Simulation summary

C2H6 adsorbed on Si(100)-(2×1), with one OH and one H on each dimer, and every OH on the same side of the row, coverage 0.85 per nm², intact | rev-vdW-DF2//r2SCAN+rVV10 (remark: not checked against measurements) | energy of adsorption, negative when adsorption is favorable -0.19 eV
H2S adsorbed on fluorinated α-Al2O3(0001), with 5.1 terminal F and 5.1 bridging F per nm², coverage 0.73 per nm², intact | HSE06-D3//r2SCAN+rVV10 (remark: not checked against measurements) | energy of adsorption, negative when adsorption is favorable -0.67 eV